First-principles data

[r²SCAN+rVV10] (110) BaTiO₃/BaZrO₃ perovskite SL, P4mm symmetry, alternating blocks of 1 and 1 cation planes, mechanically free (remark: not checked against measurements): avg. bond distance for Ba = 2.899 angstrom, shortest bond distance involving barium = 2.861 angstrom, effective co-ordination number of barium = 11.9, largest barium shift from the ideal position = 0.09 angstrom, avg. bond distance for Zr = 2.097 angstrom, shortest bond distance involving zirconium = 2.074 angstrom
[r²SCAN+rVV10] ZrO₂:Ba (6.25 cat%) in the monoclinic P21/c phase with compensating V_O on 3.12% of sites, epitaxially strained to the (001) plane of the polar phase at +2% biaxial strain, in its own lowest-energy orientation, single Zr₃₀Ba₂O₆₂ SQS: mean bond length of barium atoms = 2.550 angstrom